C8H7Br3N2O3 (space group P-1) by r2SCAN+rVV10 shifted to the HSE06 gap -> static refractive index n(0) 1.75, high-frequency dielectric constant 3.07, real refractive index (589 nm) 1.79, birefringence Δn at long wavelengths 0.288, Δn at 589 nm 0.331, Abbe no. 25
Sr3Sn2As4 (space group No. 14) by r2SCAN+rVV10 -> energy above the convex hull 0.0 meV per atom, cohesive energy 3.77 eV/atom, ρ_calc 5.01 g/cm^3, energy of formation including the spin-orbit interaction -0.986 eV/atom
Pt4CuGa (space group No. 12) by r2SCAN -> DOS at the Fermi level (SOC included) 0.48 per eV per atom
Sc7Ru3 (space group No. 12) by r2SCAN -> electronic density of states at the Fermi level N(EF) 0.80 per eV per atom
Y5PdZn4 (space group P4/mmm) by r2SCAN (remark: metallic, and in good metals electrons carry most of the heat) -> B/G 1.91, speed of sound (longitudinal) 4.45 km/s, speed of sound (transverse waves) 2.47 km/s, average sound velocity 2.75 km/s, Debye temp. 291 K, κ_min 0.66 W m-1 K-1
Mg5Sn3 (space group No. 65) by r2SCAN -> electronic density of states at the Fermi level N(EF) 0.31 per eV per atom
La2RuZn6 (space group No. 12) by r2SCAN -> average volume of lanthanum atoms by Bader partitioning 22.6 Å^3, average volume of ruthenium atoms by Bader partitioning 21.6 Å^3, average volume of zinc atoms by Bader partitioning 17.9 Å^3
Ag2ZnAl (space group No. 123) by r2SCAN -> bare intraband plasma frequency ħω_p 7.98 eV, energy of the lowest plasmon mode 11.95 eV, plasmonic figure of merit −ε′/ε″ at 633 nm 0.35, αs (opaque sample) 28 %, fraction of daylight transmitted by a 10-nm-thick film 17 %, hyperbolic window width 0.00 eV
Sc2Sb (space group No. 139) by r2SCAN -> volume-specific absorption cross-section σ_abs/V of a small sphere in H₂O (400–700 nm) 12 μm²/μm³, volume-specific absorption cross-section σ_abs/V of a small sphere in H₂O (700–1350 nm) 9.1 μm²/μm³
Nb6FeIr (space group No. 200) by r2SCAN -> max. atomic-sphere spin moment ms 2.67 μB
FeCo4Pt (space group P6/mmm) by r2SCAN -> total magnetic moment per atom 1.80 Bohr magnetons per atom
YCu6Ge2 (space group P4/mmm) by r2SCAN -> average volume per atom 14.4 Å³ per atom
Mg5Pd6Sn (space group Cmmm) by r2SCAN -> reflectance (λ = 450 nm) 39 %, reflectance (λ = 550 nm) 58 %, reflectance (λ = 633 nm) 71 %, reflectance (λ = 650 nm) 74 %
antiperovskite Ca3GeN by r2SCAN -> average volume of calcium atoms by Bader partitioning 14.4 Å^3, average volume of germanium atoms by Bader partitioning 47.4 Å^3, average volume of nitrogen atoms by Bader partitioning 19.3 Å^3
Y7FeI12 (space group No. 148) by r2SCAN+rVV10 -> electron occupation of the 4d subshell per yttrium atom 2.0, electron occupation of the 3d subshell per iron atom 6.9, occupied Fe 3d band centre relative to the VBM -1.39 eV, electron occupation of the 5p subshell per iodine atom 5.3, occupied I 5p band centre relative to the VBM -4.38 eV
Y6GeSe3S2 (space group No. 12) by r2SCAN -> L* 52, CIELAB a* (+ red, − green) -4, CIELAB yellow-blue coordinate b* -5, C*ab 6
Fe4Ir15Pd (space group No. 123) by r2SCAN -> average net Bader charge per Fe atom 0.91 e, average net Bader charge per Ir atom -0.25 e, average net Bader charge per Pd atom 0.10 e
K2ZnSi2O6 (space group No. 20) by r2SCAN -> absolute value of the nuclear quadrupole coupling constant of zinc 7.95 MHz, highest Zn NQR frequency 2.34 MHz, Si-site Vzz -3.22 ×10²¹ V/m², Si-site field-gradient asymmetry parameter 0.43
SrGa2Bi (space group No. 11) by r2SCAN+rVV10 -> ρλ figure of merit along the worst transport axis 31.9 ×10⁻¹⁶ Ω m²
Cs3Ag2I7 (space group No. 139) by r2SCAN+rVV10 -> bare intraband plasma frequency ħω_p 2.15 eV, lowest bare plasma energy over all polarisations 0.31 eV, energy of the lowest plasmon mode 11.19 eV, αs (opaque sample) 75 %, fraction of daylight transmitted by a 10-nm-thick film 92 %, hyperbolic window width 0.50 eV
Ca2Mg3Au9 (space group No. 21) by r2SCAN -> reflectance (λ = 450 nm) 63 %, reflectance (λ = 550 nm) 71 %, reflectance (λ = 633 nm) 66 %, reflectance (λ = 650 nm) 66 %
AgPaS3 (space group No. 26) by r2SCAN -> average volume of silver atoms by Bader partitioning 20.6 Å^3, average volume of protactinium atoms by Bader partitioning 18.6 Å^3, average volume of sulfur atoms by Bader partitioning 23.5 Å^3
ScPt5Sb (space group No. 123) by r2SCAN -> interband ε2 averaged over 800–2500 nm 34
C22H40N14S4 (space group No. 2) by r2SCAN+rVV10 -> electron occupation of the 2p subshell per carbon atom 2.7, occupied C 2p band centre relative to the VBM -5.27 eV, electron occupation of the 1s subshell per hydrogen atom 0.6, occupied H 1s band centre relative to the VBM -6.06 eV, electron occupation of the 2p subshell per nitrogen atom 3.8, occupied N 2p band centre relative to the VBM -5.03 eV
K5MnCl8 (space group Cmmm) by r2SCAN+U+rVV10 -> formation energy -1.94 eV/atom
C14H11O4Rb (space group No. 15) by r2SCAN+rVV10 -> electron band mass 3.40 m0
HoB2C2 (space group No. 127) by r2SCAN -> reflectance (λ = 450 nm) 21 %, reflectance (λ = 550 nm) 24 %, reflectance (λ = 633 nm) 47 %, reflectance (λ = 650 nm) 47 %
BiCl2F (space group No. 71) by r2SCAN shifted to the HSE06 gap with spin–orbit coupling -> refractive index along the a axis at 589 nm 2.43, index of refraction for b-polarized light (589 nm) 1.95, index of refraction along c at a wavelength of 589 nm 2.25
Sc5In2 (space group No. 166) by r2SCAN -> bare intraband plasma frequency ħω_p 1.98 eV, lowest bare plasma energy over all polarisations 1.62 eV, energy of the lowest plasmon mode 12.75 eV, plasmonic figure of merit −ε′/ε″ at 633 nm 0.01, αs (opaque sample) 46 %, fraction of daylight transmitted by a 10-nm-thick film 28 %
Ca2Co2RhIr2B4 (space group No. 69) by r2SCAN -> electron occupation of the 2p subshell per boron atom 2.6, band center ε_2p − EF of occupied B states -4.09 eV
W2MoAl (space group No. 131) by r2SCAN -> formation energy -0.14 eV/atom
anatase-type tantalum oxide nitride by r2SCAN -> energy above the convex hull 74 meV per atom, cohesive energy 7.30 eV/atom, ρ_calc 8.93 g/cm^3, energy of formation including the spin-orbit interaction -2.100 eV/atom